rev-vdW-DF2 gives an adsorbed CN layer on N-terminated ε-phase TaN(10-11) (A = 1.12 nm²) (remark: at best metastable in rev-vdW-DF2; a forced packing, past saturation; lies above a mixture of thinner and denser layers in rev-vdW-DF2) a work function Φ at 11.6 nm⁻² of 8.67 eV and a Bader net charge per adsorbed species (mean) at 11.6/nm² of -0.39 e. rev-vdW-DF2 predicts that an adlayer of atomic H on Si-terminated tetragonal WSi2(112) (1.24 nm² cell) (remark: lies above a mixture of thinner and denser layers in rev-vdW-DF2) has a work function Φ at 14.5 nm⁻² of 4.50 eV and a Bader net charge per adsorbed species (mean) at 14.5/nm² of -0.50 e. rev-vdW-DF2 gives an adlayer of CH on Mo(321) (1.11 nm² cell) (remark: the surface itself rearranges; at best metastable in rev-vdW-DF2) a work function Φ at 11.7 nm⁻² of 4.03 eV and a Bader net charge per adsorbed species (mean) at 11.7/nm² of -0.95 e. rev-vdW-DF2 gives CH3O adlayer on Si-terminated NbSi2(10-12) (A = 1.53 nm²) (remark: the surface itself rearranges) a work function Φ at 11.7 nm⁻² of 2.48 eV and a Bader net charge per adsorbed species (mean) at 11.7/nm² of -0.83 e. rev-vdW-DF2 predicts that an adlayer of atomic Si on Ru/Si-terminated CsCl-type RuSi(110) (A = 0.97 nm²) has a work function Φ at 14.4 nm⁻² of 4.31 eV and a Bader net charge per adsorbed species (mean) at 14.4/nm² of 0.09 e. r2SCAN+rVV10 gives pseudomorphic Ag on W(110) (3 monolayers) a work function of 4.41 eV, a nearest-neighbor distance from the first layer to substrate W of 2.86 Å, a net Bader charge per atom of the first layer of -0.14 e, a magnitude of the Hirshfeld spin population N↑ − N↓ per atom in the top layer of 0.00 μ_B and a surface-layer d-band centre with respect to the Fermi level of -4.48 eV. rev-vdW-DF2 predicts that C6H6-covered Si-terminated C54-TiSi2(111) (A = 1.36 nm²) (remark: the surface itself rearranges; a forced packing, past saturation) has a work function Φ at 4.4 nm⁻² of 3.56 eV and a Bader net charge per adsorbed species (mean) at 4.4/nm² of -1.27 e. PBEsol on rescaled r2SCAN geometries gives a self-supporting film (orientation (110), thickness 1.21 nm) of cubic AlNi (space group Pm-3m, No. 221) (6 atomic layers thick, top surface covered by an ordered fluorine overlayer at 8.6 atoms nm⁻²) (remark: this method missed its lab check on elements' work functions) a mean work function φ (upper and lower surfaces) of 5.03 eV. rev-vdW-DF2 predicts that SiH3* on W(110) (A = 1.14 nm²) has a work function Φ at 0.9 nm⁻² of 4.88 eV, a Bader net charge per adsorbed species (mean) at 0.9/nm² of -0.51 e, a work function Φ at 3.5 nm⁻² of 4.49 eV, a Bader net charge per adsorbed species (mean) at 3.5/nm² of -0.56 e, a work function Φ at 4.4 nm⁻² of 4.45 eV and a Bader net charge per adsorbed species (mean) at 4.4/nm² of -0.48 e. PBEsol on rescaled r2SCAN geometries predicts that a self-supporting film (orientation (110), thickness 1.05 nm) of cubic AlRh (space group Pm-3m, No. 221) (5 atomic layers thick, top surface covered by an ordered chlorine overlayer at 8 atoms nm⁻²) (remark: this method missed its lab check on elements' work functions) has a mean work function φ (upper and lower surfaces) of 5.02 eV. PBEsol on rescaled r2SCAN geometries gives a self-supporting film (orientation (110), thickness 1.14 nm) of cubic Cu (space group Fm-3m, No. 225) (number of atomic layers N = 9) (remark: this method missed its lab check on elements' work functions) a work function of 4.43 eV. PBEsol on rescaled r2SCAN geometries predicts that a self-supporting film (orientation (100), thickness 0.77 nm) of cubic Ir (space group Fm-3m, No. 225) (4 atomic layers thick, top surface covered by an ordered hydrogen overlayer at 6.7 atoms nm⁻²) (remark: this method missed its lab check on elements' work functions) has a mean work function φ (upper and lower surfaces) of 5.68 eV. rev-vdW-DF2 predicts that atomic N adlayer on Rh(211) (A = 1.07 nm²) (remark: the surface itself rearranges; lies above a mixture of thinner and denser layers in rev-vdW-DF2) has a work function Φ at 11.2 nm⁻² of 5.87 eV and a Bader net charge per adsorbed species (mean) at 11.2/nm² of -0.69 e. RPBE on rescaled r2SCAN geometries predicts that a self-supporting film (orientation (001), thickness 1.18 nm) of tetragonal NbAs (space group I41md, No. 109) (thickness: 8 atomic layers, termination: asymmetric (Nb on top), adsorbate: F (ordered, top side only), coverage: 8.3 atoms/nm²) (remark: this method missed its lab check on elements' work functions) has a mean work function φ (upper and lower surfaces) of 5.28 eV. r2SCAN+rVV10 gives single Ru atom on free-standing graphene with a six-atom vacancy (one ring removed) whose 6 edge atoms are substituted by N (adsorbed state, 66-atom supercell of the sheet) a φ on the metal-atom side of 3.98 eV. rev-vdW-DF2 gives NO adlayer on Si-terminated NiSi2(111) (A = 1.15 nm²) (remark: the surface itself rearranges; at best metastable in rev-vdW-DF2; lies above a mixture of thinner and denser layers in rev-vdW-DF2) a work function Φ at 9.5 nm⁻² of 5.88 eV, a Bader net charge per adsorbed species (mean) at 9.5/nm² of -2.05 e, a work function Φ at 11.3 nm⁻² of 5.99 eV, a Bader net charge per adsorbed species (mean) at 11.3/nm² of -1.93 e, a work function Φ at 12.2 nm⁻² of 6.09 eV and a Bader net charge per adsorbed species (mean) at 12.2/nm² of -1.81 e.